Computed values

Calculations on ordered MgSn₀.₅Ge₀.₅O₃ [R3, No. 146] with GW (G0W0 from PBE) yield a computed bandgap of 4.2 eV.
Calculations on NiO [R-3m] with WC yield a largest local magnetic moment (spin contribution) of 1.326 μB. Measurements on it find an ordered moment of 2 μB (rhombohedral, for Ni, neutron diffraction).
With PET-OMat-S (machine-learned potential), we obtain for WSi₃C₄ [P4̄3m, No. 215] a Voigt–Reuss–Hill shear modulus of 99.29 GPa, a Hill-averaged Young's modulus of 255.5 GPa, a largest normal-mode wavenumber at the simulation cell's Brillouin-zone center of 794.6 cm^-1, an excess enthalpy over a mechanical mixture of F4̄3m SiC and F4̄3m WC of 274.4 meV per atom, a VRH Poisson's ratio of 0.287 and a polycrystalline longitudinal sound velocity of 7.570 km/s.
With PBE, we obtain for the (110) surface of FeSbO4 [I41md] (4.7 Å film) an average nearest-neighbor distance of 1.919 Å, a film thickness measured between the outermost atomic centers of 4.382 Å and a min. internuclear distance of 1.882 Å.
With PBE, we obtain for a neutral Pb_Pd center in Pb₂Pd₃As [R3̄m, No. 166] (24-atom simulation cell) an average nearest-neighbor outward relaxation at the defect site of 0.110 Å and a largest host-atom relaxation distance of 0.226 Å.
With AM05, we obtain for the (0001) face of In₂O₃ (indium sesquioxide) [P3₁21, No. 152] (9.8 Å slab) a surface energy of 1.4 J m-2.
Calculations on a sheet of 1T-hafnium disulphide (layer count 2) with PBE0@PBE yield a computed direct band gap of 3.731 eV.
Calculations on the (001) surface of RhSn [P213] (10.3 Å film) with optB88-vdW (remark: doubtful: it includes the strain energy of another functional's geometry) yield a surface energy of 0.9 J m-2.
Calculations on a neutral Al-on-Se antisite in a sheet of Al2SeS (36-atom cell) with PBEsol yield a total spin magnetic moment of the cell of 1 μB and a largest local magnetic moment (spin contribution) of 0.061 μB.
With PBE+D3(BJ), we obtain for HfPtS₄ [C2/m, No. 12] a unit cell dimension a of 12.61 Å, a unit cell dimension b of 3.577 Å, a unit cell dimension c of 5.905 Å, a density ρ of 6.884 g/cm^3, an average nearest-neighbor distance of 2.444 Å and an average distance from Pt to its 6 nearest neighbors of 2.426 Å.
With PBEsol+D3(BJ), we obtain for ordered In₀.₄Ga₀.₄Al₀.₂As₀.₄P₀.₆ [Cm, No. 8] a computed bandgap of 0.9 eV.
Calculations on the (100) face of GaSb (gallium antimonide) [I4̄m2, No. 119] (11.1 Å slab) with RPBE+D3 yield a workfunction of 4.2 eV. In experiments on GaSb (F-43m), the work function is 4 eV (single crystal, (100) face, p-type).